formula	symmetry	functional	atomic volume [A^3/atom]
NiCu8	I4/mmm	HSE03	11.8
LaSbAs$_2$O$_8$	I$\bar{4}$, #82	BEEF-vdW	13.3
ordered AgInSe0.5S0.5Te	P1	HSE	30.1
VCu3	Fm-3m	GGA-PBEsol	11.8
BeGaAlSe$_4$	I$\bar{4}$, #82	r²SCAN	22.5
RhPd	P4/mmm, #123	MACE-MPA-0 (machine-learned potential)	14.7
HfGe$_3$O$_8$	P2/m, #10	GGA-PBEsol	10.2
TiPtTe$_4$	P$\bar{3}$m1, #164	r2SCAN+rVV10	26.7